We ran PET-OMat-S (machine-learned potential) on CoRu2Ni (P3m1) and found that its VRH shear modulus G is 116.2 GPa, its polycrystalline Young's modulus (Hill) is 298.3 GPa, its single-crystal elastic constant C11 is 407.5 GPa, its single-crystal elastic constant C12 is 154.4 GPa, its single-crystal elastic constant C13 is 132.7 GPa and its single-crystal elastic constant C33 is 411.1 GPa. We ran MACE-MPA-0 (machine-learned potential) on SnHfSi2O8 (Pmmm) and found that its VRH shear modulus G is 127.3 GPa and its polycrystalline Young's modulus (Hill) is 321.8 GPa.